DFT results

Nb4N5 [I4/m], -0.75% uniaxial strain along [100] / r2SCAN+SOC / calculated electronic band gap: 0.00 eV
Cu3Ca2 [P-3m1] / HISS / calculated electronic band gap: 0.00 eV
TlPS3 [Immm] / DFT-HSE06 / calculated electronic band gap: 2.89 eV
YCuMnGe2 [I-4m2], +1.5% uniaxial strain along [110], other dimensions held / DFT-HSE06 / calculated electronic band gap: 0.00 eV